Calculated properties

Calculations on Ag substituting for Al in MnFe2Al (Fm-3m) (1 in 8) with DFT (r2SCAN) (remark: not the ground state) yield an a of 5.873 Å, a mean dopant–neighbour distance over the 8 closest atoms of 2.574 Å and an atomic volume change ΔΩ/Ω0 of 1.669 %. With DFT (r2SCAN), we obtain for aluminum-site boron (site 3 of 4) in GaAlP₂ (P3m1) (1 out of 16) an a of 3.836 Å, a c of 25.25 Å, a mean dopant–neighbour distance over the 4 closest atoms of 2.102 Å and an atomic volume change ΔΩ/Ω0 of -1.501 %. Calculations on Pt substituting for Co in Ti4CoAl3 (Cm) (1 in 5) with DFT (r2SCAN) yield an a of 10.74 Å, a cell length b of 3.013 Å, a c of 9.202 Å, a mean dopant–neighbour distance over the 12 closest atoms of 2.775 Å and an atomic volume change ΔΩ/Ω0 of 1.006 %. With DFT (r2SCAN), we obtain for titanium-site scandium (8-fold site) in Cs₄Ti₃S₁₄ (C2/c) (1 out of 6) an a of 21.74 Å, a cell length b of 8.538 Å, a c of 14.10 Å, a mean dopant–neighbour distance over the 8 closest atoms of 2.639 Å and an atomic volume change ΔΩ/Ω0 of 0.792 %.